DFT results

| Crystal | Case | Functional | Remark | Log10 of the surface mass-transport diffusivity δD in cm³/s at 100 °C (along [11-1], stoichiometric crystal) | Log10 of the surface mass-transport diffusivity δD in cm³/s at 300 °C (along [11-1], stoichiometric crystal) | Log10 of the surface mass-transport diffusivity δD in cm³/s at 400 °C (along [11-1], stoichiometric crystal) |
|---|---|---|---|---|---|---|
| the Mo adatom on Si-terminated C11b MoSi2(112) | top atoms shifted to the lowest form found in the cut's own cell | RPBE + transition-state theory with r²SCAN vibrations | the same calculation in r2SCAN missed its lab check on pure metals' adatoms; a lower path may exist; may depend on the cell's size; uses lower magnetic states in which it wasn't relaxed; this form of the face wouldn't be stable in equilibrium; may not be converged with the cell's size | -54.1 | -38.1 | -33.7 |